Sn on Mg's site in MgZn7Se8 (space group F-43m) (an ordered alloy) was studied in DFT-r2SCAN, where its distance from the Sn atom to its nearest neighbour, Se (charge 0) equals 2.78 Å and its displacement of the Sn atom from the lattice site (charge 0) equals 0.66 Å.